Crystal; Space group; Case; Functional; Remark; Result
Ga4SeTe5; Imm2; -; r²SCAN; -; heat of formation -0.15 eV atom⁻¹
BeAg2GeS4; I-42m; -; r²SCAN; -; heat of formation -0.49 eV atom⁻¹
RbPtF6; R-3m; -; optPBE-vdW; -; heat of formation -1.89 eV atom⁻¹
GaSe2; P1; -; TASK; -; directional harmonic mean hole mass ⟨1/m_h*⟩⁻¹ 0.907 m_e
Ga3Al2P4Sb; Imm2; +4.5% equibiaxial strain in (001); GGA-PBEsol; -; "directional harmonic mean hole mass ⟨1/m_h*⟩⁻¹ 0.215 m_e; E(ε) − E(0) 29.76 meV per atom; average in-plane stress (tensile positive) 4.676 GPa"
YScAu2Si2; P3m1; -; r²SCAN; -; mean atomic volume 19.0 Å3/atom
HfPdAgAl; P-43m; -; HSE; doubtful: it includes the strain energy of another functional's geometry; heat of formation -0.54 eV atom⁻¹
Cs3Rb2CuSbP; R3m; -; r²SCAN; -; directional harmonic mean hole mass ⟨1/m_h*⟩⁻¹ 1.190 m_e
InAsO4; P21/c; -; GGA-PBEsol; without LO-TO splitting; maximum zone-center phonon frequency (no LO-TO splitting) 750 cm-1
Ta2Co2Al; P4/mbm; +3% equibiaxial strain in (001); LDA; -; theoretical E_gap 0.00 eV
NaSnBi; P63mc; -; GGA-PBEsol; -; density of states N(E) averaged over approximately E_F ± 0.2 eV 0.133 states/eV per atom
C6H2B2Cl2Se4; P-1; -2% equibiaxial strain in (001); rVV10; -; "E(ε) − E(0) 0.563 meV per atom; average in-plane stress (tensile positive) -0.248 GPa"
CePt4In; F-43m; -1% equibiaxial strain in (001); PET-OMat-S (machine-learned potential); -; mean atomic volume 18.7 Å3/atom
RhPdP; P4/nmm; at the lattice parameters of RhPdAs; HSE; -; "density of states N(E) averaged over approximately E_F ± 0.2 eV 0.136 states/eV per atom; Voigt–Reuss–Hill shear modulus 42.33 GPa; Young's modulus E in the Hill approximation 111.3 GPa; C11 173.6 GPa; C12 98.33 GPa; C13 34.64 GPa"
FePd2Au; P4/mmm; spin spiral, turn angle 120°; GGA-PBEsol; -; theoretical E_gap 0.00 eV
Ba6MgLi; I4/mmm; -; vdW-DF-cx; doubtful: it includes the strain energy of another functional's geometry; heat of formation 0.02 eV atom⁻¹
C5H4N2Se2; P21/m; -; rVV10; without LO-TO splitting; maximum zone-center phonon frequency (no LO-TO splitting) 3150 cm-1
Y3Si5N9O; Pbcm; -; B3PW91; -; theoretical minimum direct energy gap 4.698 eV
MgMnSi; P4/nmm; +2.4% axial strain in the [001] direction; r²SCAN; -; theoretical E_gap 0.00 eV
hexagonal Li3Sb; P63/mmc; +3.6% biaxial strain in the (0001) plane; GGA-PBEsol; -; "lowest optical-branch frequency at the BZ center (negative for an imaginary mode) 49.16 cm-1; ε_∞ (isotropic average) 8.415; polarization-averaged long-wavelength refractive index 2.901"
LiScTaCoCu2Al3; Pm; +1.6% equibiaxial strain in (001); r²SCAN; -; "lattice constant a 6.336 Å; unit-cell parameter b 3.900 Å; c-axis lattice parameter 6.287 Å; theoretical density 6.042 g/cm3; average nearest-neighbor distance 2.484 Å; shortest Li–neighbor distance in the first coordination shell 2.680 Å"
Ba2Mg2Sb3; C2/m; -; GGA-PBEsol; doubtful: the gap is so narrow that the bands may be inverted; directional harmonic mean hole mass ⟨1/m_h*⟩⁻¹ 0.378 m_e
BaGeAs2O8; C2/m; (001) plane strained biaxially by +1.6%, remaining dimensions unchanged; HSE12; -; "onset of the high-absorption region (α ≥ 10/μm) 6.541 eV; spectral reflectance at 589 nm 6.977 %; n(589 nm) 1.718; imaginary refractive index (589 nm) 0.000; n(193 nm) 2.073; imaginary refractive index (193 nm) 0.097"
ZrCrNi4Te6; Pm; on the lattice of ZrTiNi4Te6; r2SCAN+rVV10; doubtful; "density of states N(E) averaged over approximately E_F ± 0.4 eV 0.694 states/eV per atom; spin polarization around the Fermi energy 22.50 %; largest atomic spin magnetic moment 3.198 Bohr magnetons"